Q: What does r2SCAN on r2SCAN+rVV10 geometries give for the adsorbed product of the step N-H* + Si(OEt)4 → N-Si(OEt)3* + EtOH on β-Si3N4(0001) surface with 6.0 NH2 and 6.0 NH groups per nm² (surface coverage 0.67 nm⁻²) (remark: the product may have lower forms)?
A: The ΔE_vac (adsorbate-covered minus adsorbate-free surface) is 0.11 eV.

Task: estimate the r2SCAN on r2SCAN+rVV10 geometries result for intact adsorbed SiH3(NEt2) on a-Al2O3 (7.2 OH/nm²) (surface coverage 0.90 nm⁻²) (remark: one small patch, and a learned potential made the glass; the surface is metastable, as it has a lower form).
Answer: ΔE_vac (adsorbate-covered minus adsorbate-free surface) -0.63 eV

Task: estimate the r2SCAN on r2SCAN+rVV10 geometries result for intact adsorbed BuNH2 on a-SiO2 (4.1 OH/nm²) (surface coverage 0.69 nm⁻²) (remark: one small patch, and a learned potential made the glass; the surface is metastable, as it has a lower form).
Answer: ΔE_vac (adsorbate-covered minus adsorbate-free surface) -0.07 eV

Task: estimate the r2SCAN on r2SCAN+rVV10 geometries result for intact adsorbed CF2 on bare Si(100), with buckled dimers (p(2×2)) (coverage 0.85 per nm²).
Answer: ΔE_vac (adsorbate-covered minus adsorbate-free surface) 0.19 eV